Task: estimate the r2SCAN+D3(BJ) result for S3 Se2 Te1 Ti3 [P3m1] (remark: doubtful: it includes the strain energy of another functional's geometry).
Answer: energy of formation -1.21 eV/atom

Task: estimate the r2SCAN result for Hf4C3N [Cmmm].
Answer: energy of formation -1.45 eV/atom

Q: What does LDA give for La1 Nb1 P2 [R-3m] (remark: doubtful: it includes the strain energy of another functional's geometry)?
A: The energy of formation is -1.16 eV/atom.

Task: estimate the RPA@r2SCAN result for Cu1 O3 Pt1 [R-3].
Answer: energy of formation -0.50 eV/atom

Q: What does r2SCAN give for Al6 Cu2 Ir1 Pt1 [P3m1]?
A: The energy of formation is -0.67 eV/atom.

Q: What does MS2 give for Ge1 Hf1 O8 Sn2 [Cmmm] (remark: doubtful: it includes the strain energy of another functional's geometry)?
A: The energy of formation is -2.29 eV/atom.

Task: estimate the rVV10 result for Cu1 Hf1 Sn1 [P6₃/mmc] (remark: doubtful: it includes the strain energy of another functional's geometry).
Answer: energy of formation -0.19 eV/atom

Q: What does PET-OMat-S (machine-learned potential) give for Al4 Co2 Ni3 [Pmmm]?
A: The energy of formation is -0.12 eV/atom.